Computed values

Q: What does vdW-DF2 give for CoCp2 adsorbed on bare Ir(111) (coverage 0.98 per nm², intact) (remark: partly dissociated, with a bond stretched by over 18%)?
A: The min. d(Co–Ir), adsorbate Co to surface Ir is 2.41 Å.